Computed values

Compound & Symmetry & experimental value & Functional & Remark & Result \\
\hline
LaCl$_2$I & R$\bar{3}$m, no. 166 & - & rVV10 & - & m$_h$* (harmonic average over directions) 1.379 m_e; G$_{Hill}$ 7.00 GPa; VRH-averaged elastic modulus E 19.48 GPa; stiffness matrix element C11 60.26 GPa; stiffness matrix element C12 52.90 GPa \\
Mg2CdI6 & C2/m & - & r2SCAN+D3(BJ) & doubtful & m$_h$* (harmonic average over directions) 0.762 m_e \\
Ga$_2$Sc$_3$N$_5$ & C2/m, no. 12 & - & r²SCAN & - & m$_h$* (harmonic average over directions) 0.466 m_e \\
Mg$_3$SeO$_2$ & Cmc2$_1$, no. 36 & - & BLYP & - & m$_h$* (harmonic average over directions) 2.152 m_e \\
SnGe$_4$Se$_4$Te & R3m, no. 160 & - & GGA-PBEsol & doubtful: the gap is so narrow that the bands may be inverted & m$_h$* (harmonic average over directions) 0.183 m_e \\
Rb$_2$Na$_2$HgAs$_2$ & R$\bar{3}$m, no. 166 & - & PBEsol+SOC & - & m$_h$* (harmonic average over directions) 0.971 m_e; G$_{Hill}$ 3.65 GPa; VRH-averaged elastic modulus E 10.21 GPa; stiffness matrix element C11 26.13 GPa; stiffness matrix element C12 9.04 GPa \\
LaSeF (lanthanum fluoroselenide) & P6$_3$mc, no. 186 & - & rMGGAC & - & m$_h$* (harmonic average over directions) 2.184 m_e \\
B$_6$NP$_5$ & P3m1, no. 156 & - & r2SCAN-L & - & m$_h$* (harmonic average over directions) 0.353 m_e \\
SrCaAuSb & F-43m & - & GGA-PBEsol & - & m$_h$* (harmonic average over directions) 0.095 m_e; G$_{Hill}$ 24.35 GPa; VRH-averaged elastic modulus E 62.24 GPa; stiffness matrix element C11 93.10 GPa; stiffness matrix element C12 23.49 GPa \\
Mg$_2$ZrO$_4$ & Imma, no. 74 & - & AM05 & doubtful & m$_h$* (harmonic average over directions) 1.771 m_e \\
Pb$_4$S$_2$SeTe & R3m, no. 160 & - & TASK & - & m$_h$* (harmonic average over directions) 0.161 m_e \\
CsBeAs & C2/m, no. 12 & - & r²SCAN & doubtful & m$_h$* (harmonic average over directions) 0.395 m_e \\
SrGe2Br6 & C2/m & - & rVV10 & - & m$_h$* (harmonic average over directions) 1.147 m_e \\
Ag$_2$PbTiS$_2$Se$_2$ & C2, no. 5 & - & r²SCAN & - & m$_h$* (harmonic average over directions) 0.399 m_e \\
AcHgO$_6$I & P312, no. 149 & - & r2SCAN+D3(BJ) & - & m$_h$* (harmonic average over directions) 4.477 m_e \\
HfTiPtS$_6$ & P3m1, no. 156 & - & BEEF-vdW & doubtful & m$_h$* (harmonic average over directions) 0.265 m_e \\
MgSiO$_3$ (magnesium metasilicate) & R32, no. 155 & MgSiO3 (enstatite, orthorhombic pyroxene): shear modulus = 75.7 GPa (298 K, isotropic average); MgSiO3 (phase not stated): Young's modulus = 90 GPa (ceramic) & DFT-LDA & - & m$_h$* (harmonic average over directions) 2.700 m_e; G$_{Hill}$ 137.0 GPa; VRH-averaged elastic modulus E 342.6 GPa; stiffness matrix element C11 400.6 GPa; stiffness matrix element C12 157.7 GPa \\
Cd4HgSe2Te3 & Imm2 & - & AM05 & doubtful: the gap is so narrow that the bands may be inverted & m$_h$* (harmonic average over directions) 0.077 m_e \\
YCuTeS & Cm, no. 8 & - & WC & - & m$_h$* (harmonic average over directions) 0.250 m_e \\
MgCdSeTe & R3m, no. 160 & - & r²SCAN & - & m$_h$* (harmonic average over directions) 0.314 m_e \\
CsAgTe & P6$_3$/mmc, no. 194 & - & MVS & - & m$_h$* (harmonic average over directions) 0.281 m_e \\
RbLi2InBr4Cl2 & P-1 & - & r2SCAN+D3(BJ)-ATM & doubtful & m$_h$* (harmonic average over directions) 1.837 m_e \\
Au$_2$WS$_4$ & I$\bar{4}$2m, no. 121 & - & DFT-LDA & - & m$_h$* (harmonic average over directions) 0.599 m_e; G$_{Hill}$ 24.67 GPa; VRH-averaged elastic modulus E 61.90 GPa; stiffness matrix element C11 138.5 GPa; stiffness matrix element C12 28.82 GPa \\
CaInAlCl$_4$F$_2$ & C2, no. 5 & - & HSE & doubtful & m$_h$* (harmonic average over directions) 3.199 m_e \\